First-principles data

vdW-DF-cx predicts that intermetallic V<sub>2</sub>MoMn (F-43m, No. 216) has a density of states within about 0.2 eV of the Fermi level of 0.573 states/eV per atom and a mean Fermi velocity of 4.760 10⁵ m/s.